According to r²SCAN on HSE06 geometries, Hg on the Mg site in rock-salt MgO (charge -1, spin 1/2, about Oh symmetry, nucleus: Mg with 6 O at 1.93 to 2.13 Å, 4.29 Å from the atom with the most spin, mean of 6 alike) has a ²⁵Mg nuclear quadrupole coupling constant of -11.0 MHz and a Voronoi spin population of the atom of 0.007 electrons.
At the HSE06 level, Ge on In's site next to Mg on In's site in bixbyite In2O3 [Ia-3] (charge +1, spin 1/2, on the In site with 6 O at a mean 2.18 Å and the In site with 6 O at a mean 2.19 Å, about C1 symmetry, nucleus: Mg with 6 O at 2.09 to 2.28 Å, part of the defect, 2.12 Å from the atom with the most spin) (remark: a lower, rearranged state exists) shows a ²⁵Mg nuclear quadrupole coupling constant of 5.88 MHz, a η of 0.89, a Voronoi spin population of the atom of -0.008 electrons, a PAW-sphere s spin population of the atom of -0.002 electrons, a p-projected spin magnetization within the atom's PAW sphere of -0.001 electrons and an atomic d spin population ρ_d (PAW sphere) of -0.001 electrons.
According to r²SCAN on HSE06 geometries, a complex of Mg on the Zr site and Ta on the Zr site in monoclinic O2Zr (charge -2, spin 1/2, about C1 symmetry, nucleus: Mg with 6 O at 2.04 to 2.28 Å, part of the defect, 3.17 Å from the atom with the most spin) has a ²⁵Mg nuclear quadrupole coupling constant of 3.68 MHz and a Voronoi spin population of the atom of 0.001 electrons.
According to HSE06, a complex of Mg on the Al site and Mg on the Al site in theta-Al2O3 (charge +1, spin 3/2, on the Al site with 4 O at a mean 1.77 Å and the Al site with 6 O at a mean 1.93 Å, about C1 symmetry, nucleus: Mg with 4 O at 1.85 to 1.93 Å, part of the defect, 1.91 Å from the atom with the most spin) has a ²⁵Mg nuclear quadrupole coupling constant of -11.0 MHz, a η of 0.42, a Voronoi spin population of the atom of -0.008 electrons, a PAW-sphere s spin population of the atom of -0.004 electrons and a p-projected spin magnetization within the atom's PAW sphere of -0.004 electrons.
At the r²SCAN on HSE06 geometries level, Mg on Si's site next to Mg on Si's site in 4H-SiC [P63mc] (4H polytype, charge 0, spin 2, on the hexagonal site of Si and the quasi-cubic site of Si, about C1 symmetry, nucleus: Mg with 4 C at 2.05 to 2.15 Å, part of the defect, 2.09 Å from the atom with the most spin) (remark: a state with opposed spins is lower; the ground state is unsure) shows a ²⁵Mg nuclear quadrupole coupling constant of -12.5 MHz and a Voronoi spin population of the atom of 0.077 electrons.
According to r²SCAN on HSE06 geometries, a complex of Fe on the Ga site and Mg on the Ga site in beta-Ga2O3 (charge +1, spin 3/2, on the Ga site with 6 O at a mean 2.00 Å and the Ga site with 6 O at a mean 2.00 Å, about C1 symmetry, nucleus: Mg with 6 O at 1.97 to 2.20 Å, part of the defect, 3.08 Å from the atom with the most spin) (remark: the ground state is unsure; the sign means little, as η is near 1) has a ²⁵Mg nuclear quadrupole coupling constant of 8.21 MHz.
According to r²SCAN on HSE06 geometries, a complex of substitutional As and substitutional Mg in C [Fd-3m, No. 227] (charge 0, spin 1/2, about C3v symmetry, nucleus: Mg with 9 C at 1.82 to 2.19 Å and 1 As at 2.19 Å, part of the defect, 2.19 Å from the atom with the most spin) has a ²⁵Mg nuclear quadrupole coupling constant of 19.5 MHz and a Voronoi spin population of the atom of 0.041 electrons.